cubic gallium(III) arsenide, lanthanum dopant on a gallium site, charge q = 0, with off-site relaxation of La by DFT-r2SCAN (remark: rough, as an atom is too loosely held to be harmonic) => on-site spring constant k$_{min}$ of lanthanum in the most compliant direction 2.7 eV/Å², on-site force constant of La along the intermediate principal axis 12.9 eV/Å², on-site IFC of La (stiffest axis) 12.9 eV/Å²
monoclinic hafnium dioxide, lanthanum dopant on a hafnium site, defect charge of -1 by DFT-r2SCAN => on-site spring constant k$_{min}$ of lanthanum in the most compliant direction 17.1 eV/Å², on-site force constant of La along the intermediate principal axis 21.7 eV/Å², on-site IFC of La (stiffest axis) 25.1 eV/Å²
wurtzite gallium(III) nitride in P6$_3$mc, lanthanum dopant on a gallium site, neutral charge state by DFT-PBEsol (remark: from a small supercell, whose images affect the defect strongly) => on-site spring constant k$_{min}$ of lanthanum in the most compliant direction 16.4 eV/Å², on-site force constant of La along the intermediate principal axis 17.2 eV/Å², on-site IFC of La (stiffest axis) 17.2 eV/Å²
c-indium sesquioxide, lanthanum dopant on an indium site, indium site of C2 point symmetry, uncharged defect by DFT-PBEsol => on-site spring constant k$_{min}$ of lanthanum in the most compliant direction 11.9 eV/Å², on-site force constant of La along the intermediate principal axis 15.4 eV/Å², on-site IFC of La (stiffest axis) 18.2 eV/Å²
boron nitride in F-43m, lanthanum dopant on a boron site, neutral charge state by DFT-r2SCAN => La self-force constant (same in all directions) 38.7 eV/Å²
indium gallium zinc oxide in R3m, lanthanum dopant on a gallium site, ordered structure, neutral charge state by DFT-PBEsol (remark: its small supercell probably lowers the symmetry) => on-site spring constant k$_{min}$ of lanthanum in the most compliant direction 17.1 eV/Å², on-site force constant of La along the intermediate principal axis 18.2 eV/Å², on-site IFC of La (stiffest axis) 18.2 eV/Å²
3C-gallium(III) phosphide, lanthanum dopant on a gallium site, neutral charge state by DFT-HSE06 (remark: from a small supercell, whose images affect the defect strongly) => La self-force constant (same in all directions) 10.0 eV/Å²